* ligand exchange between ZrF4 and SiH3N(CH3)2 to give Zr(N(CH3)2)F3 and SiH3F in the gas phase: collision-limit rate theory on ωB97M-V//ωB97X-D3(BJ) (remark: not checked against measurements; no saddle was found, and the real rate may be far lower; a second search found a slower path, over a saddle) upper limit to log10 of the reaction efficiency k/k_coll at 100 °C (high-pressure limit) -3.1, upper limit to log10 of the reaction efficiency k/k_coll at 200 °C (high-pressure limit) -2.4, upper limit to log10 of the reaction efficiency k/k_coll at 300 °C (high-pressure limit) -2.0, upper limit to log10 of the reaction efficiency k/k_coll at 400 °C (high-pressure limit) -1.7